Calculated properties

Formula; Case; Functional; Remark; Result
clean (010)-oriented NiSi surface (Pnma convention, b shorter than a and c); F atom (bonded to Si of the surface) of reacted BF3 (split into BF2 (on Si) and F (on Si)), areal coverage of 0.89 per square nanometer; r2SCAN ΔSCF on r2SCAN+rVV10 geometries; "its lab check passed, but had no case like this; the thin slab distorts; the surface is metastable, as it has a lower form; other products may be lower"; binding energy Eb of the fluorine 1s level with respect to the Fermi energy after calibration to one experimental line 685.02 eV
gas-phase reaction AlBr3(OH2) → AlBr3 + H2O; -; a collision-limit estimate on ωB97M-V//PBE0-D3(BJ); not checked against measurements; "upper bound on log10(k∞/s⁻¹) at 200 °C 5.0; upper bound on log10(k∞/s⁻¹) at 300 °C 7.0; upper bound on log10(k∞/s⁻¹) at 400 °C 8.4"
surface decomposition of SiH₂OCH₃* to SiHOCH₃* + H* on the Si termination of TaSi₂(101̄2); -; r2SCAN+rVV10//rev-vdW-DF2; "the same calculation in rev-vdW-DF2 missed its lab check; the surface itself rearranges"; energy barrier for the surface reaction from the adsorbed initial state 0.40 eV
XeF2 adsorbed on hydroxylated monoclinic HfO2(-111), with 2.3 terminal OH, 2.3 bridging OH and 2.3 H2O per nm²; coverage 0.76 per nm², intact; r2SCAN+rVV10; "not checked against measurements; at best metastable, as a reacted form is lower in r2SCAN+rVV10"; binding energy to the surface (negative if bound) -0.59 eV